Computed values

## ordered Cd₀.₅Zn₀.₅O [No. 156], uniaxial strain ε = +0.5% along [11̄00]
HSE06 results
computed direct gap E_g,dir: 1.289 eV

## Sr3Sb2O8 [R-3m]
evGW@r2SCAN results
remark: doubtful: the differences between the cells may be largely numerical noise or rounding
computed direct gap E_g,dir: 5.677 eV

## Cd3Hg2Se5 [Imm2]
evGW@r2SCAN results
computed direct gap E_g,dir: 0.531 eV

## CuCdHgGaS₄ [No. 82], cell parameters taken from CuCdHgGaSe₄
HSE06 results
computed direct gap E_g,dir: 1.042 eV